* the aqueous cleavage of the Si-O bond of Si(OSiH3)F2-OSiH3 (a cluster model of SiO2) by HF2⁻, 2 further explicit waters, etchant at 1 mol/L, associative path: ωB97M-V/SMD//B3LYP-D4 (remark: this method missed its lab check) G_rel of the 4th TS (Si–O bond-breaking step, 25 °C, separated reactants as reference) 1.9 kJ/mol, G_rel of the product complex (25 °C, reference: infinitely separated reactants) -12.7 kJ/mol
* wurtzite aluminum nitride (P6₃mc), complex of a Si substitutional on Al and a B substitutional on Al (SiAl–BAl), charge 0, C1 symmetry, local vibrational mode: the highest of 3, mainly a stretch of N-Si: RPBE at r²SCAN's lattice mode frequency (harmonic) 949 cm^-1